Simulation summary

surface step Ir(acac)(CO)2* → Ir(CO)2* + acac* on the iridium (111) surface predosed with 15.5 Zn per nm², 1.61 nm² cell, acac: acetylacetonate by rev-vdW-DF2 (remark: DFT didn't follow the whole path) -> breaking Ir-O bond distance at the TS 2.22 angstrom, absolute value of the transition-state imaginary frequency, frozen slab 121 1/cm, q_Bader(ads) at the TS -1.16 e, zero-point vibrational energy correction to the forward reaction barrier -0.12 eV